formula; space group; case; functional; remark; result
SnZrSe₄; P2/m; with the lattice vectors of TiSnSe₄; LDA; -; density of states within about 0.2 eV of the Fermi level 0.272 states/eV per atom
BiSb₃SeTe₅; Cm; -3% (001) biaxial strain, out-of-plane dimension fixed; PET-MAD-S 1.6+D3(BJ) (machine-learned potential); -; "energy relative to the unstrained cell 16.54 meV/atom; mean in-plane stress, positive in tension -2.907 GPa"
Ge₂SiN₄; P2₁/m; +2% (001) biaxial strain; LDA; -; mean electron mass 0.34 electron masses
Mo₄S₇Se; Cm; uniaxial [010] strain of +1.5%, laterally clamped; r²SCAN+D3(BJ); -; "mean distance to the nearest neighbour 2.409 Å; shortest distance from S to its first shell of neighbours 2.390 Å; longest distance from S to its first shell of neighbours 2.414 Å"
Na₃H₆TaO₇; R3; -; PBEsol; doubtful; hole mass (harmonic mean over directions) 4.674 m_e
NiRu₃; P6̄m2; -; PBE; -; calculated band gap 0.00 eV
AgTi₂; I4/mmm; +3% uniaxial deformation along [110]; LDA; -; calculated band gap 0.00 eV
TiZr₂Nb₂N₅; R3̄m; -; MACE-MPA-0 (machine-learned potential); without LO-TO splitting; top optical phonon 485 cm⁻¹
ZrGeO4; I-4m2; -; r2SCAN; -; mean electron mass 0.59 electron masses
cubic SnK₂Br₆; -; pressurized to 2 GPa; PBE; -; volume 31.7 Å³ per atom
CdKSb; P4/nmm; -; r2SCAN; without LO-TO splitting; top optical phonon 146 cm⁻¹
Hg₂PbSSe₂; P3̄m1; -; r2SCAN; -; volume 24.4 Å³ per atom
Sn₃BaO₄; -; freestanding sheet; PBE; doubtful; electron affinity 3.36 eV
Au2PbPSb; Amm2; -; PBE; -; "lattice constant a 12.11 Å; lattice constant b 3.608 Å; lattice constant c 12.18 Å; density 9.410 g/cm³; mean distance to the nearest neighbour 2.524 Å"
Zn₂SeTe; P3m1; -; Stillinger-Weber (force field); -; volume 25.6 Å³ per atom
BaSrFeBiSe6; F-43m; -; PBE; -; "density 5.585 g/cm³; mean distance to the nearest neighbour 2.728 Å; lattice constant a 10.46 Å; mean distance from the Fe site to its 6 nearest neighbours 2.440 Å"